HSE06 gives Cu2BeSiTe4 (I-4) a calculated band gap of 1.35 eV.

r²SCAN+rVV10 gives CsZn2ScS4 (P-3m1) a calculated band gap of 2.11 eV.